Computed values

| crystal | space group | system | method | remark | result |
|---|---|---|---|---|---|
| rutile SnO2 | P42/mnm | point defect N(O), charge +3, spin 1, about C1 symmetry, nucleus: O with 3 Sn at 2.05 to 2.09 Å, 2.55 Å from the atom with the most spin | hybrid DFT (HSE06) | this charge is never the stable one | net p spin on the atom (in its PAW sphere) 0.044 electrons |
| zircon-type ZrSiO4 | - | point defect V(Si), charge -1, spin 1/2, about C1 symmetry, nucleus: Zr with 8 O at 2.10 to 2.28 Å, 3.1 Å from the atom with the most spin | PBEsol on HSE06 geometries | the state is in doubt; the isotropic part lacks core polarization | axial ⁹¹Zr hyperfine coupling b (A∥ = a + 2b) -0.73 MHz |
| Si2ON2 | Cmc21 | interstitial Ta | hybrid DFT (HSE06) | - | distance from the Ta atom to its nearest neighbour, O (charge -2) 1.89 Å; distance from the Ta atom to its nearest neighbour, N (charge -3) 2.24 Å |
| adsorbate-free TiN(100) versus a-Si3N4 with coverages of 4.3 NH2 nm⁻² and 4.3 NH nm⁻² | - | initial uptake of tricarbonyl(1,3-cyclohexadiene)ruthenium after the inhibitor pyridine (100 Pa; a layer with a one-molecule gap in each cell wherever it stays), precursor at 10 Pa | transition-state theory on optB88-vdW//r2SCAN+rVV10 (no better than guessing on published processes) | r2SCAN+rVV10 missed its lab check on sticking probabilities; first steps on ideal surfaces, not a film's selectivity; one patch of a glass that a learned potential made; the limits are for a further step that takes 1 s or no time; the slab has a lower form; this approach missed its lab check on selectivity; uptake on TiN(100) may be too low | lower limit of log10 of the uptake rate on TiN(100) over that on Si3N4 (150 °C) -6.5; lower limit of log10 of the uptake rate on TiN(100) over that on Si3N4 (250 °C) -8.1; lower limit of log10 of the uptake rate on TiN(100) over that on Si3N4 (350 °C) -9.1; upper limit of log10 of the uptake rate on TiN(100) over that on Si3N4 (150 °C) -4.6; upper limit of log10 of the uptake rate on TiN(100) over that on Si3N4 (250 °C) -4.1; upper limit of log10 of the uptake rate on TiN(100) over that on Si3N4 (350 °C) -3.8 |